{"formula": "Gd2Tl15Ge2", "sg": "R-3m", "xc": "PBE+U", "magnetic moment [μB/atom]": 0.00}
{"formula": "Nb3V3S8", "sg": "Pm", "case": "-1.2% biaxial strain in the (100) plane", "xc": "PBEsol", "DOS within ~0.4 eV of EF [states/eV per atom]": 0.473, "E_strain [meV/atom]": 3.331, "average in-plane normal stress (+ tensile, − compressive) [GPa]": -2.475}
{"formula": "La2Ru6InSi3", "sg": "Pmm2", "case": "+3% uniaxial strain along [001], other dimensions held", "xc": "PBEsol", "DOS within ~0.4 eV of EF [states/eV per atom]": 0.836, "σ_uniaxial (tensile > 0) [GPa]": 4.705}
{"formula": "HfTiSe4", "sg": "P2_1/m", "xc": "PBEsol+U+D3(BJ)-ATM", "remark": "without LO-TO splitting", "highest optical phonon frequency at Γ [cm⁻¹]": 286}